First-principles data

formula; system; method; remark; internal C-H bond length of the adsorbate [Å]; internal C-Si bond length of the adsorbate [Å]; largest Si-H bond length inside the adsorbate [Å]
SiH₃CH₃ adsorbed on the Si-terminated (011) surface of MnP-type RhSi (axes b < a < c) with 12.6 Si per nm² adsorbed beforehand; 1.58 nm² cell; rev-vdW-DF2; the search may have missed a lower arrangement of the layer; 1.10; 1.88; 1.50